Computed values

## La2Co2ZnCd (P-3m1), on the lattice of La2Pd2ZnCd
hybrid DFT (HSE06) results
computed energy gap: 0.00 eV

## tetragonal FeCo2Ni (P4/mmm, no. 123)
PBEsol+SOC results
net magnetic moment μ: 1.60 μB per atom

## orthorhombic Mn2HfWO8 (Cmmm, no. 65)
MS-PBEl results
largest on-site spin moment: 3.701 μ_B

## C12H10CuN12 (P-1)
PBEsol+DMFT results
largest screened d-shell local moment in the paramagnetic phase: 0.714 μ_B
largest instantaneous d-shell magnetic moment: 0.873 μ_B

## monoclinic AsO2 (C2/c, no. 15)
hybrid DFT (HSE06) results
computed minimum direct band gap: 3.511 eV

## monoclinic Zr4Pt4SnGeSi2 (Pm, no. 6), +2.4% uniaxial strain along [001], other dimensions held
PBE0-1/3 results
computed energy gap: 2.45 eV

## RbCo3O6 (C2/m)
SevenNet-l3i5 (machine-learned potential) results
isotropic shear modulus μ (Hill approximation): 18.44 GPa
VRH-averaged elastic modulus E: 49.62 GPa
ν_VRH: 0.345
polycrystalline longitudinal elastic wave velocity vl: 4.285 km s⁻¹
transverse sound velocity vt of the polycrystalline aggregate: 2.084 km s⁻¹
elastic Debye temperature θD: 289.2 K

## trigonal KLaFeCl6 (P312, no. 149)
WC results
net magnetic moment μ: 0.44 μB per atom

## rhombohedral CaCu3SiGe3O12 (R-3, no. 148)
LDA+U results
largest on-site spin moment: 0.659 μ_B

## rhombohedral SrMg2P2O8 (R3m, no. 160)
r²SCAN-L results
V/N: 11.1 Å^3/atom

## trigonal Ba3Au2Zn2P4 (P-3m1, no. 164), -2% biaxial strain in the (0001) plane
DFT (r2SCAN) results
near-Fermi-level density of states (DOS, window half-width ≈ 0.4 eV): 0.179 states/eV per atom
average of the two in-plane principal stresses (tension taken as positive): -2.675 GPa

## InP, +4.5% shear strain between [001] and [110]
DFT (r2SCAN) results
computed energy gap: 0.86 eV
measured: unstrained InP (cubic (-43m), F-43m): band gap = 1.35 eV

## tetragonal TiRh, +1.5% shear strain between [100] and [001]
DFT-LDA results
near-Fermi-level density of states (DOS, window half-width ≈ 0.2 eV): 1.220 states/eV per atom
average Fermi velocity: 3.587 10⁵ m/s
strain energy Es: 0.497 meV atom⁻¹
shear stress: 0.841 GPa

## orthorhombic NaHg (Pmma, no. 51), at 4 GPa, started as Pmma
DFT-LDA results
computed energy gap: 0.00 eV

## tetragonal Cs4RbAuO2S (P4/mmm, no. 123)
DFT (PBEsol) results
me*: 0.86 m_0

## orthorhombic Ba2SnTeS6 (Pmn2_1, no. 31)
LAK results
me*: 0.63 m_0